r2SCAN ΔSCF gives the vacancy–vacancy complex (V_Y–V_O) in cubic yttrium(III) oxide (charge -1, on the Y site with 6 O at 2.25 to 2.33 Å, atom: Y with 5 O at 2.14 to 2.28 Å, 2.5 Å from the defect) (remark: such values missed their lab check, which had only other elements) a core-level Y 3d binding-energy shift (relative to the same site in the perfect crystal) of 0.18 eV, a core-level Y 3d binding-energy shift (relative to the mean over Y's sites in the perfect crystal) of 0.16 eV, an initial-state part of the Y 3d shift (relative to the same site in the perfect crystal) of 0.20 eV and a final-state (screening) part of the Y 3d shift (relative to the same site in the perfect crystal) of -0.02 eV.